| formula | space group | functional | remark | excess enthalpy over a mechanical mixture of Pm-3m BaTe and Pm-3m BaSe [meV atom⁻¹] |
|---|---|---|---|---|
| ordered BaTe0.75Se0.25 | Im-3m, cubic | PBEsol0 | doubtful: it includes the strain energy of another functional's geometry | 25.45 |